First-principles data

ErSeI [Pmmn], two-dimensional (2D) nanosheet, layer count 2 | r2SCAN+D3(BJ) (remark: not the ground state) | largest atomic spin magnetic moment: 2.947 μB
Ta2VO6 [C2/m], Cl dopant on an O site (Cl_O) (next to 1 Ta), on 1 of 24 sublattice sites | PBEsol | largest atomic spin magnetic moment: 2.090 μB